{"formula": "PoF4 (polonium tetrafluoride)", "sg": "I41/amd", "xc": "hybrid DFT (HSE06)", "calculated band gap [eV]": 5.59}
{"formula": "In4GeSe4", "sg": "Pa-3", "xc": "hybrid DFT (HSE06)", "calculated band gap [eV]": 1.52}
{"formula": "SrAgCoF6", "sg": "P42nm", "xc": "hybrid DFT (HSE06)", "calculated band gap [eV]": 2.42}
{"formula": "CaCo4Sn2Ge4", "sg": "I-42m", "xc": "DFT (r2SCAN)", "calculated band gap [eV]": 0.00}
{"formula": "Ba2Au4In3Sb", "sg": "P-4m2", "xc": "hybrid DFT (HSE06)", "calculated band gap [eV]": 0.00}
{"formula": "apatite-type barium chloroarsenate", "xc": "hybrid DFT (HSE06)", "calculated band gap [eV]": 6.15}
{"formula": "Al2CrO5", "sg": "C2/c", "xc": "hybrid DFT (HSE06)", "calculated band gap [eV]": 2.12}
{"formula": "CaLa2ZrO6", "sg": "R3", "xc": "hybrid DFT (HSE06)", "calculated band gap [eV]": 5.97}
{"formula": "Na2GaAlTe4", "sg": "I-4", "xc": "hybrid DFT (HSE06)", "calculated band gap [eV]": 2.56}
{"formula": "NaTlWS4", "sg": "P21/m", "xc": "hybrid DFT (HSE06)", "calculated band gap [eV]": 2.61}
{"formula": "Cr5Al8", "sg": "R3m", "xc": "hybrid DFT (HSE06)", "calculated band gap [eV]": 0.00}
{"formula": "Ba2AuZrS5", "sg": "Cmc21", "xc": "r2SCAN+rVV10", "calculated band gap [eV]": 0.00}
{"formula": "CsZnPS4", "sg": "P21/m", "xc": "hybrid DFT (HSE06)", "calculated band gap [eV]": 3.41}
{"formula": "LiAg2AsO4", "sg": "I-4", "xc": "hybrid DFT (HSE06)", "calculated band gap [eV]": 2.33}
{"formula": "C7H3Cl2NO", "sg": "P-1", "xc": "r2SCAN+rVV10", "calculated band gap [eV]": 3.27}
{"formula": "Ca2NpHfN4", "sg": "P2/m", "xc": "DFT (r2SCAN)", "calculated band gap [eV]": 0.00}